Simulation summary

TiSi2-type titanium digermanide, -1.5% uniaxial strain along [001] by TASK -> electronic density of states near the Fermi level (within about 0.2 eV) 0.294 states/eV per atom
TiRu3C [Pm-3m], on the lattice of ZrRu3C by SOGGA -> electronic density of states near the Fermi level (within about 0.2 eV) 0.287 states/eV per atom
CoBi2O6 [P-31m], +2.4% uniaxial strain along [0001], other dimensions held by HLE17 -> electronic density of states near the Fermi level (within about 0.2 eV) 0.162 states/eV per atom, spin polarization near the Fermi level -95.80 %, largest local spin magnetic moment μ_spin 2.672 μ_B
BaCuSn3 [I4mm], +0.5% biaxial strain in the (100) plane by PBEsol -> electronic density of states near the Fermi level (within about 0.2 eV) 0.269 states/eV per atom, strain energy 0.341 meV atom⁻¹, direction-averaged in-plane stress σ_ip (positive for tension) 0.389 GPa
La2ScAg3 [P4/mmm] by r2SCAN -> electronic density of states near the Fermi level (within about 0.2 eV) 0.916 states/eV per atom, ħω_p (directional average) 4.512 eV, in-plane Drude plasma frequency 4.896 eV, Drude plasma frequency for light polarized along c 3.623 eV, directionally averaged resistivity–mean free path product 11.81 10⁻¹⁶ Ω m², product of resistivity and electron mean free path in the ab plane 10.31 10⁻¹⁶ Ω m²
Al2In [Pmmn], on the lattice of Mg2In by HSE06 -> electronic density of states near the Fermi level (within about 0.2 eV) 0.470 states/eV per atom
VMo2NbC4 [Cmmm] by PBEsol -> electronic density of states near the Fermi level (within about 0.2 eV) 0.506 states/eV per atom, shear modulus (VRH average) 203.5 GPa, isotropic Young's modulus in the Voigt–Reuss–Hill (VRH) scheme 509.1 GPa, Poisson's ratio (Voigt–Reuss–Hill average) 0.251, longitudinal sound speed in the polycrystalline material 8.770 km s⁻¹, aggregate shear-wave velocity V_S 5.060 km s⁻¹
CdSn3TeSSe2 [Amm2] by r²SCAN+rVV10+SOC -> electronic density of states near the Fermi level (within about 0.2 eV) 0.084 states/eV per atom
distrontium cuprate [Immm], +2% uniaxial strain along [001] by PBEsol -> electronic density of states near the Fermi level (within about 0.2 eV) 0.121 states/eV per atom, strain energy 3.045 meV atom⁻¹, longitudinal stress in uniaxial tension (+) or compression (−) 3.333 GPa
Mg3Ir2Cu [Cmmm] by r2SCAN -> electronic density of states near the Fermi level (within about 0.2 eV) 0.224 states/eV per atom
LaHg3Al [I4mm], +1% biaxial strain in the (001) plane, other dimensions held by HSE06 -> electronic density of states near the Fermi level (within about 0.2 eV) 0.341 states/eV per atom
CaCr2As2 [P-3m1] by PBEsol (remark: not the ground state) -> electronic density of states near the Fermi level (within about 0.2 eV) 0.756 states/eV per atom, spin polarization near the Fermi level -5.67 %, shear modulus (VRH average) 34.29 GPa, isotropic Young's modulus in the Voigt–Reuss–Hill (VRH) scheme 85.73 GPa, C11 90.86 GPa, C12 34.37 GPa
Hf4CuGeN2 [P-6m2] by WC -> electronic density of states near the Fermi level (within about 0.2 eV) 0.365 states/eV per atom
TaAu [Cmme], at 5 GPa by SCAN+rVV10 -> electronic density of states near the Fermi level (within about 0.2 eV) 0.639 states/eV per atom, mean carrier speed at the Fermi energy 5.195 10⁵ m/s
NbNi4Al5 [P4/mmm] by r2SCAN -> electronic density of states near the Fermi level (within about 0.2 eV) 0.372 states/eV per atom
dinickel germanide [P63/mmc], +1% biaxial strain in the (0001) plane by MS-PBEl -> electronic density of states near the Fermi level (within about 0.2 eV) 0.599 states/eV per atom, strain energy 4.384 meV atom⁻¹, direction-averaged in-plane stress σ_ip (positive for tension) 4.447 GPa
FeCoNi2 [P4/mmm], +2% biaxial strain in the (001) plane, other dimensions held by HISS (remark: doubtful: it relaxed to a cell whose proportions differ from the given one's by over 8%) -> electronic density of states near the Fermi level (within about 0.2 eV) 0.387 states/eV per atom, spin polarization near the Fermi level -53.53 %, largest local spin magnetic moment μ_spin 3.460 μ_B, strain energy 8.520 meV atom⁻¹, direction-averaged in-plane stress σ_ip (positive for tension) 5.278 GPa
Zn3Al [C2/m], +1% biaxial strain in the (010) plane by HISS -> electronic density of states near the Fermi level (within about 0.2 eV) 0.250 states/eV per atom, mean carrier speed at the Fermi energy 15.09 10⁵ m/s
Ba2HfZrP4 [P2/m] by PBEsol+U -> electronic density of states near the Fermi level (within about 0.2 eV) 0.187 states/eV per atom
Au2In2PbSb [R3m] by r²SCAN-L -> electronic density of states near the Fermi level (within about 0.2 eV) 0.386 states/eV per atom
AuCu2In [P4/mmm] by PBEsol -> electronic density of states near the Fermi level (within about 0.2 eV) 0.280 states/eV per atom, shear modulus (VRH average) 37.63 GPa, isotropic Young's modulus in the Voigt–Reuss–Hill (VRH) scheme 103.5 GPa, C11 185.3 GPa, C12 109.2 GPa, C13 126.9 GPa
NiAg2Cu3 [P2/m] by HISS -> electronic density of states near the Fermi level (within about 0.2 eV) 0.244 states/eV per atom
Nb2Hf2GeSi [P4mm] by HSE06 -> electronic density of states near the Fermi level (within about 0.2 eV) 0.527 states/eV per atom
Sr2YS3 [P-3m1], on the lattice of Ca2YS3 by AM05 -> electronic density of states near the Fermi level (within about 0.2 eV) 0.205 states/eV per atom
CaCu [Pm-3m] by PBEsol -> electronic density of states near the Fermi level (within about 0.2 eV) 0.734 states/eV per atom, mean carrier speed at the Fermi energy 6.126 10⁵ m/s, ħω_p (directional average) 6.430 eV, directionally averaged resistivity–mean free path product 8.603 10⁻¹⁶ Ω m²
L10 VIr [P4/mmm], +5.4% shear strain between [110] and [001] by PBEsol -> electronic density of states near the Fermi level (within about 0.2 eV) 1.089 states/eV per atom, mean carrier speed at the Fermi energy 4.423 10⁵ m/s, strain energy 20.29 meV atom⁻¹, shear stress τ 8.901 GPa
Hf5Te [C2/m] by LDA -> electronic density of states near the Fermi level (within about 0.2 eV) 0.995 states/eV per atom
BaPdO3 [Pm-3m] by r2SCAN -> electronic density of states near the Fermi level (within about 0.2 eV) 0.981 states/eV per atom, relative energy vs. the P63mc polymorph 165.2 meV atom⁻¹
TaNbW2 [Imm2] by MS2 -> electronic density of states near the Fermi level (within about 0.2 eV) 0.636 states/eV per atom, mean carrier speed at the Fermi energy 6.132 10⁵ m/s
TiNb4 [R-3m] by r2SCAN -> electronic density of states near the Fermi level (within about 0.2 eV) 1.404 states/eV per atom
HfPt2Ni [P4/mmm] by HSE06 -> electronic density of states near the Fermi level (within about 0.2 eV) 0.121 states/eV per atom
Gd3ScO [Pm-3m], +2.4% biaxial strain in the (001) plane by LDA+U (remark: not the ground state) -> electronic density of states near the Fermi level (within about 0.2 eV) 0.894 states/eV per atom, spin polarization near the Fermi level -15.62 %, largest local spin magnetic moment μ_spin 6.988 μ_B, strain energy 9.020 meV atom⁻¹, direction-averaged in-plane stress σ_ip (positive for tension) 2.763 GPa